Formula  Case  Theory  Remark  Adsorption energy before reaction (negative if bound) [eV]
silicon (100) surface in the 2×1 reconstruction with one bromine atom at each end of every dimer  etch step (*Si)2(*SiBr)SiBr + H2O(g) → (*Si)2SiBr(OH) + *SiHBr (H2O breaking the Si-Si dimer bond), 1.18 nm² cell  HSE06-D3(BJ)//r2SCAN+rVV10 with a ωB97M-V cluster correction  not checked against measurements  -0.26